DFT results

CaZn₃O₄ [Amm2] (-1% biaxial strain in the (010) plane) was studied in r²SCAN, where its maximum first-shell bond length around oxygen equals 2.250 Å and its εzz (z normal to the (010) plane) equals 1.137 %.